Computed values

With PBEsol, with independent particles, we obtain for BaHgSn (P63/mmc) (gap: HSE06, wavelength: 248, period: 100, width: 30, height: 150) a film RI at 248 nm of 1.49 and a 248 nm k value of the film of 2.15.
Calculations on Sr<sub>2</sub>BiRhO<sub>6</sub> (No. 12) (gap: own, wavelength: 248, period: 100, width: 30, height: 150) with r²SCAN with the gap of VASP's r²SCAN, with independent particles yield a film RI at 248 nm of 1.81 and a 248 nm k value of the film of 1.12.
Calculations on ScZr<sub>3</sub> (No. 221) (gap: HSE06, wavelength: 248, period: 100, width: 30, height: 150) with PBEsol, with independent particles yield a film RI at 248 nm of 1.00 and a 248 nm k value of the film of 2.66.
With r²SCAN with the gap of HSE06, with independent particles, we obtain for orthorhombic perovskite CaMnO<sub>3</sub> (gap: HSE06, wavelength: 248, period: 100, width: 30, height: 150) a film RI at 248 nm of 2.46 and a 248 nm k value of the film of 1.87.